Simulation summary

crystal  system  functional  shortest bond from adsorbate N to surface Pt [Å]
HNMe2 adsorbed on Pt(111), with a quarter layer of O in fcc hollows (2×2)  molecular adsorption, coverage 0.94 nm⁻²  rev-vdW-DF2  2.21